Calculated properties

ZnTe, Sn_Te center by DFT-HSE06 → nearest-neighbour Sn–Zn distance, charge state +1 2.59 Å, Sn displacement from the ideal lattice site, charge state +1 0.41 Å, nearest-neighbour Sn–Zn distance, charge state 0 2.57 Å, Sn displacement from the ideal lattice site, charge state 0 0.07 Å, nearest-neighbour Sn–Zn distance, charge state -1 2.52 Å, Sn displacement from the ideal lattice site, charge state -1 0.06 Å